| formula | symmetry | theory | remark | effective mass of electrons [mₑ] |
|---|---|---|---|---|
| Ba3SrC8 | C2 | DFT-PBEsol | - | 0.55 |
| FrRuF6 | R-3 | HISS | doubtful | 6.54 |
| Ca6Bi3IBr2 | C2/m | DFT-r2SCAN | - | 0.25 |
| Cs3KMoWO8 | P3m1 | DFT-PBEsol | - | 3.78 |
| In6GaP4As3 | R3m | AK13 | - | 0.10 |
| Li5GaO4 | P2/m | MS-PBEl | - | 0.53 |
| Cs3KH4 | Cmmm | AM05 | - | 0.49 |
| Tl2MoO2S2 | C2/c | HSE12s | doubtful | 1.53 |
| MgHgZn2S4 | R3m | TASK | - | 0.26 |
| KZn4P2As | P4/mmm | DFT-r2SCAN | - | 0.23 |
| hafnium molybdate | P-3m1 | r2SCAN+D3(BJ) | - | 0.91 |
| In2AlPAs2 | Cm | M06-SX | - | 0.09 |